Calculated properties

1. Ga₅N₄Sb (#160), +1% biaxial strain in the (0001) plane, other dimensions held: vdW-DF-cx density of states N(E) averaged over approximately EF ± 0.2 eV 0.134 states/eV per atom
2. AgAu₅Sb (#123), -3% biaxial strain in the (100) plane: DFT (PBEsol) density of states N(E) averaged over approximately EF ± 0.2 eV 0.384 states/eV per atom, energy difference ΔE with respect to the unstrained lattice 8.932 meV per atom, direction-averaged in-plane stress σip (positive for tension) -2.686 GPa